DFT results

Within HSE06 ΔSCF, a Zr atom (bonded to 1 H at 2.00 Å and 6 O at 2.05 to 2.21 Å; bonded to the added H; 1.6 Å into the orthorhombic Hf0.5Zr0.5O2 from the interface) at an O vacancy with added H (charge +1; 0.8 Å into the orthorhombic Hf0.5Zr0.5O2 from the interface) in a stack of o-Hf₀.₅Zr₀.₅O₂(100) on a-SiO₂ (remark: atoms' shifts narrowly missed their lab check; one small model of the interface; the alloy is an ordered stand-in) is found to have a Zr 3d binding energy shift with respect to the same atom without the defect of 0.57 eV.